Crystal & Symmetry & System & Functional & Remark & Result \\
\hline
reaction SiH4* → SiH3* + H* on Si-terminated IrSi(011) (axes b < a < c) precovered with 2.5 CH2CHCH2 per nm² & - & in-plane cell area 1.57 nm² & optB88-vdW//rev-vdW-DF2 & not checked against measurements & Δ_rE for separately adsorbed species -1.71 eV \\
a-In–Ga–Zn–O with cation ratio In:Ga:Zn = 1:3:6 & - & H atom (neighbours Ga at 1.59 Å (which has 3 O), Ga at 2.09 Å (3 O); nearest O at 2.56 and 2.56 Å) at an O vacancy holding one H (charge 0; as H on metal; the missing O was bonded to 2 Ga and 2 Zn; nearest metals Ga at 1.8 Å, Ga at 2.1 Å, Zn at 2.5 Å, Zn at 2.9 Å and Zn at 2.9 Å) & HSE06 on r²SCAN geometries & not checked against measurements; a learned potential made the glass; this form is never the stable one in HSE06 & ¹H isotropic hyperfine coupling constant 23.5 MHz; principal hyperfine parameter A_ii of ¹H (smallest in magnitude) 18.1 MHz; A_mid(¹H) (hyperfine principal value of intermediate magnitude) 19.0 MHz; ¹H hyperfine interaction along the principal axis of strongest coupling 33.3 MHz \\
zinc-blende GaAs & - & Si_{Ga}–V_{Ga} complex, charge -1, spin 1/2, about C1 symmetry, nucleus: Ga with 4 As at 2.46 to 2.49 Å, 5.87 Å from the atom with the most spin & r²SCAN on HSE06 geometries & - & net unpaired spin inside the atomic Voronoi polyhedron 0.026 electrons \\
reaction Hf(NH3)Cp2Cl2* → Hf(NH3)Cp2Cl* + Cl* on Hf/N-terminated HfN(100) & - & - & harmonic transition-state theory on RPBE//rev-vdW-DF2 & no saddle, as the path falls straight to the products & log10 of the forward rate coefficient in s⁻¹ at 200 °C 12.8; log10 of the forward rate coefficient in s⁻¹ at 300 °C 12.9; log10 of the forward rate coefficient in s⁻¹ at 400 °C 13.0; base-10 logarithm of the per-site reverse rate constant in s⁻¹ at 300 °C and unit coverages 4.9 \\
cubic CdTe & - & point defect Ta_{Cd} & r²SCAN+rVV10 & the spin is unsure & unpaired-spin count for q = +3 0.0; unpaired-spin count for q = +2 1; unpaired-spin count for q = +1 2; Ta site-projected magnetic moment inside the PAW augmentation sphere, defect charge +2 0.68 μB; Ta site-projected magnetic moment inside the PAW augmentation sphere, defect charge +1 1.28 μB \\
TiN(111) with a full NH adlayer extending the nitrogen sublattice & - & Al atom (in C2H6Al; bonded to 2 C, and to 2 N of the surface) of the adsorbed product of the step N-H* + AlMe3 → N-AlMe2* + CH4, adsorbed at a surface density of 1.08 × 10¹⁴ per cm² & r²SCAN on r²SCAN+rVV10 geometries & an idealized termination; the product may have lower forms & net Bader charge of the aluminum atom in the ground state 2.33 e; final-state Bader charge of Al, including the core-hole charge 2.44 e; adsorbate's uptake of Bader electrons in response to core ionisation (overstates the charge transfer) 0.53 \\
MgZnSe2 & P-4m2 & Mn on Mg's site, an ordered alloy, in the growth that favours it most, with chemical potentials relative to the elements of -1.79 eV for Mn and -2.75 eV for Mg & r²SCAN+rVV10 with HSE06 band edges & the defect may not keep this charge in a larger cell; an unsure finite-size correction; not checked against measurements & defect formation energy ΔH_D,q (q = +3, E_F = E_V) 0.53 eV \\
saddle-point configuration for an inward B hop at the Ru(10-10) surface & - & 1.4 boron atoms nm⁻², on the path linking the energetically preferred surface and subsurface (to 2.15 Å depth) positions & rev-vdW-DF2 & - & maximum displacement of the host atoms 0.85 Å; host-lattice strain energy 1.76 eV \\
bare rutile SnO2(110) & - & ordered monolayer of the carboxylic acid C13H26O2 (R-COOH → RCOO* + H*, R = dodecyl, H* on a surface anion), 2.33 molecules per nm², 1 per cell & rev-vdW-DF2 & this kind of calculation missed its lab check; sensitive to the slab's thickness; such changes were mostly too negative & surface-dipole contribution to the work function change on coating (vacuum-level step, no band bending) -1.95 eV \\
MgO & Fm-3m & Sc on Mg's site next to interstitial H, charge +1, spin 1/2, about C3v symmetry, nucleus: Mg with 1 H at 1.88 Å and 6 O at 2.04 to 2.24 Å, 1.88 Å from the atom with the most spin, mean of 3 alike & HSE06 & this charge is never the stable one & e²qQ/h for ²⁵Mg 0.59 MHz; net unpaired spin inside the atomic Voronoi polyhedron -0.002 electrons; s-orbital spin population in the atom's PAW sphere -0.001 electrons; d-projected spin magnetization within the atom's PAW sphere 0.001 electrons \\
dissociation of adsorbed Ti(C6H6)2 into adsorbed Ti(C6H6) and C6H6 on the Si-terminated (111) surface of C54 TiSi2 carrying 8.8 Cl atoms per nm² & - & in-plane cell area 1.82 nm² & harmonic transition-state theory on RPBE//rev-vdW-DF2 & the surface itself rearranges; an adsorbed state may be short-lived; the layer has a lower arrangement that the search missed; the barrier may be far too high, as the path may not begin at the reactant's lowest pose; the layer rearranges into a higher form than its reference, and a lower one may exist; may include a further rebuilding of the surface; DFT didn't follow the whole path; may be too fast, as any rise to the separated fragments isn't counted & log10 of the forward rate coefficient in s⁻¹ at 200 °C 7.6; log10 of the forward rate coefficient in s⁻¹ at 300 °C 8.5; log10 of the forward rate coefficient in s⁻¹ at 400 °C 9.1 \\
polar-face SiO2/4H-SiC structure with one Si atom near the interface replaced by C & - & 2.3 Å into the amorphous SiO2 from interface 2, the C face, (000-1), of 4H-SiC against SiO2, at a site bonded to 4 O, Fermi level at the VBM of 4H-SiC, against graphite and Si & HSE06 & one site in one model; not checked against measurements & E_f (q = +1) 7.41 eV \\